Simulation summary

Co3Pd2Ni3 (Pm) / PBE+D2 / density of states within about 0.2 eV of the Fermi level 1.254 states/eV per atom / spin polarisation near the Fermi level -76.29 % / largest spin moment on one atom 1.940 μB
nickel arsenide (P63/mmc), started as wurtzite / DFT (PBE) (remark: doubtful) / density of states within about 0.2 eV of the Fermi level 0.768 states/eV per atom / mean Fermi velocity 5.085 10⁵ m/s
NbHfPb2O6 (P4/mmm), +6.75% shear strain between [110] and [001] / DFT (PBE) / calculated band gap 0.0 eV
B2NSb (P3m1) / PET-OMat-S (machine-learned potential) / volume 12 Å³/atom
ZrHfCo4Si4 (C2/m), +3% uniaxial strain along [100] / DFT (PBEsol) / lattice constant a 10.55 Å / lattice constant b 3.666 Å / lattice constant c 7.375 Å / density 7.746 g/cm³ / mean distance to the nearest neighbour 2.343 Å / shortest distance from Co to its first shell of neighbours 2.215 Å
Sc2RuBiO6 (R3) / DFT (PBE) / density of states within about 0.2 eV of the Fermi level 0.489 states/eV per atom / spin polarisation near the Fermi level -98.72 % / largest spin moment on one atom 0.600 μB
OsBC (P63mc) / DFT (PBE) / density of states within about 0.2 eV of the Fermi level 0.493 states/eV per atom
NiCo3Si8 (Pm-3m), +2% uniaxial strain along [110], other dimensions held / DFT (LDA) / density of states within about 0.4 eV of the Fermi level 0.307 states/eV per atom
D022 niobium trialuminide (I4/mmm), +2.25% biaxial strain in the (001) plane / DFT (PBE) / calculated band gap 0.0 eV [experiment: unstrained NbAl3 (tI8 (Al3Ti type), I4/mmm): band gap = 0 eV (a metal, no gap)]
Re2Se3S, ultrathin sheet / revPBE (remark: doubtful: it includes the strain energy of another functional's geometry) / formation energy -0.2 eV/atom
WSTe (Cm), -2.4% uniaxial strain along [100], other dimensions held / PBE+D3(BJ) / hole mass (harmonic mean over directions) 0.970 m_e / energy relative to the unstrained cell 2.067 meV/atom / uniaxial stress, positive in tension -1.370 GPa
Nb5HfC3N3 (Cm) / PET-OMAD-S (machine-learned potential) / shear modulus (Hill average) 148.6 GPa / Young's modulus (Hill average) 377.7 GPa / Poisson's ratio (Hill average) 0.271 / longitudinal speed of sound in a polycrystal 7.216 km/s / transverse speed of sound in a polycrystal 4.043 km/s / elastic Debye temperature 602.8 K
PdCa4O6 (R-3c), -3.6% biaxial strain in the (0001) plane, other dimensions held / HSE06@PBE / calculated band gap 3.6 eV
Ni7PdSi4 (P-3m1), at 5 GPa / DFT (PBE) / volume 11 Å³/atom
B3N2P (Imm2), +1.6% uniaxial strain along [100] / DFT (PBE) (remark: doubtful) / hole mass (harmonic mean over directions) 0.323 m_e
SbB7N8 (Cm), +1.5% uniaxial strain along [010] / PBE+D3(BJ) / volume 11 Å³/atom